Computed values

According to r2SCAN, Hf₂GeSiO₈ (I4̄, #82) has a formation energy of -3.18 eV/atom.
According to r2SCAN, Al₅P₄As (R3̄m, #166) has an average DOS within approximately ±0.2 eV of the Fermi level of 0.259 states/eV per atom.
At the PBEsol level, Al₄Co₂Mn (R3̄m, #166) shows an average DOS within approximately ±0.2 eV of the Fermi level of 0.428 states/eV per atom, a near-E_F spin polarization of -16.85 %, a largest local spin magnetic moment μ_spin of 2.658 μ_B, a magnetocrystalline anisotropy K per atom (K > 0 for an easy axis) of 0.002 meV atom⁻¹, a magnetocrystalline anisotropy constant K (K > 0 for an easy axis) of 0.029 MJ/m³ and a local orbital moment on the most magnetic species of 0.023 μ_B.
At the MACE-MPA-0 (machine-learned potential) level, GeZnSi₂O₆ (P3m1, #156) shows an elastic modulus C11 of -1452 GPa, an elastic modulus C12 of 1819 GPa, an elastic modulus C13 of 152.5 GPa, an elastic modulus C33 of 341.1 GPa and an elastic modulus C44 of 8.67 GPa.